First-principles data

[the Boltzmann equation for a metal (on r2SCAN's electron-phonon coupling, with PBEsol's spin-orbit correction)] K₂PtAg₃ (space group No. 166): mean free path of electrons at 300 K in r2SCAN, with any correction for spin-orbit coupling = 15.4 nm, phonon-limited resistivity at 300 K in r2SCAN, with any correction for spin-orbit coupling = 15.49 μΩ cm, resistivity at 300 K of a square wire 8 nm wide in r2SCAN, with any correction for spin-orbit coupling = 32.0 μΩ cm, Drude lifetime of the electrons at 300 K in r2SCAN, with any correction for spin-orbit coupling = 19.5 fs, ratio of the highest to the lowest resistivity by direction = 1.76, phonon-limited resistivity at 300 K along the best direction = 11.02 μΩ cm
[phonons alone in r2SCAN, at 300 K] Ti₃GeN (space group No. 63): mean free path of electrons at 300 K in r2SCAN, with any correction for spin-orbit coupling = 5.7 nm, phonon-limited resistivity at 300 K in r2SCAN, with any correction for spin-orbit coupling = 30.74 μΩ cm
[the Boltzmann equation for a metal (on r2SCAN's electron-phonon coupling, with PBEsol's spin-orbit correction)] Ti₄TaC₄ (space group No. 87): mean free path of electrons at 300 K in r2SCAN, with any correction for spin-orbit coupling = 5.0 nm, phonon-limited resistivity at 300 K in r2SCAN, with any correction for spin-orbit coupling = 31.43 μΩ cm, resistivity at 300 K of a square wire 8 nm wide in r2SCAN, with any correction for spin-orbit coupling = 42.2 μΩ cm, Drude lifetime of the electrons at 300 K in r2SCAN, with any correction for spin-orbit coupling = 11.3 fs, ratio of the highest to the lowest resistivity by direction in r2SCAN, with any correction for spin-orbit coupling = 1.50, phonon-limited resistivity at 300 K along the best direction in r2SCAN, with any correction for spin-orbit coupling = 27.94 μΩ cm
[the Boltzmann equation for a metal (on r2SCAN's electron-phonon coupling, with PBEsol's spin-orbit correction)] CsCl-type HfOs: mean free path of electrons at 300 K in r2SCAN, with any correction for spin-orbit coupling = 78.4 nm, phonon-limited resistivity at 300 K = 4.64 μΩ cm, resistivity at 300 K of a square wire 8 nm wide in r2SCAN, with any correction for spin-orbit coupling = 37.8 μΩ cm, Drude lifetime of the electrons at 300 K in r2SCAN, with any correction for spin-orbit coupling = 76.4 fs, ratio of the highest to the lowest resistivity by direction in r2SCAN, with any correction for spin-orbit coupling = 1.00, phonon-limited resistivity at 300 K along the best direction in r2SCAN, with any correction for spin-orbit coupling = 4.64 μΩ cm